Crystal, Space group, Functional, Modulus of rigidity (G) [GPa], Young's modulus (Y) [GPa]
AgPN2, "I-42d, #122", r²SCAN, 89, 231
Zr4Co2N, Fd-3m, GGA-PBEsol, 72, 189
CsI2F, "P4/mmm, #123", r²SCAN+rVV10, 6, 16
VMoB2, Amm2, r²SCAN, 224, 542